Simulation summary

- gaseous CF2=CH⁺, triplet, cation of: 2,2-difluorovinyl radical: PBE0-D3(BJ)//ωB97X-D3(BJ) (remark: a ground state's spin is unsure) S–T gap E_singlet − E_triplet (without ZPVE) 0.22 eV
- gaseous IrFCl2, name: dichlorofluoroiridium: B2GP-PLYP-D3(BJ)//ωB97X-D3(BJ) (remark: the singlet is spin-contaminated, so the true gap is probably about twice this) S–T gap E_singlet − E_triplet (without ZPVE) 0.31 eV
- gaseous Mo(O)Et⁻, triplet, anion of: ethyloxomolybdenum: B2GP-PLYP-D3(BJ)//ωB97X-D3(BJ) (remark: the singlet is spin-contaminated, so the true gap is probably about twice this; a ground state's spin is unsure; spin-contaminated) S–T gap E_singlet − E_triplet (without ZPVE) 0.25 eV
- gaseous MoOF3⁻, triplet, anion of: trifluorooxomolybdenum: r²SCAN-D4//ωB97X-D3(BJ) (remark: the singlet is spin-contaminated, so the true gap is probably about twice this) S–T gap E_singlet − E_triplet (without ZPVE) 0.25 eV
- gaseous V(NMe2)3, name: tris(dimethylamido)vanadium: ωB97M-V//ωB97X-D3(BJ) (remark: the singlet is spin-contaminated, so the true gap is probably about twice this) S–T gap E_singlet − E_triplet (without ZPVE) 0.44 eV
- gaseous WSCl⁺, triplet, cation of: chlorosulfidotungsten: r²SCAN-D4//ωB97X-D3(BJ) (remark: the singlet is spin-contaminated, so the true gap is probably about twice this) S–T gap E_singlet − E_triplet (without ZPVE) 0.25 eV
- gaseous SbClBr⁻, triplet, anion of: bromochloroantimony: ωB97M-V//ωB97X-D3(BJ) (remark: a ground state's spin is unsure) S–T gap E_singlet − E_triplet (without ZPVE) -0.05 eV
- gaseous PtO3, name: platinum trioxide: B2GP-PLYP-D3(BJ)//ωB97X-D3(BJ) (remark: the singlet is spin-contaminated, so the true gap is probably about twice this) S–T gap E_singlet − E_triplet (without ZPVE) 1.01 eV